Calculated properties

PBEsol predicts that Zr4C3N (Pm-3m) has a theoretical density of 6.900 g/cm3, an avg. NN distance rNN of 2.320 Å, an a of 4.639 Å, a mean bond length at the N site for 6-fold coordination of 2.320 Å and a mean bond length at the C site for 6-fold coordination of 2.320 Å.
PBE gives B2PN (P-4m2) a theoretical density of 3.154 g/cm3, an avg. NN distance rNN of 1.740 Å, a mean bond length at the N site for 4-fold coordination of 1.689 Å and a mean bond length at the P site for 4-fold coordination of 1.894 Å.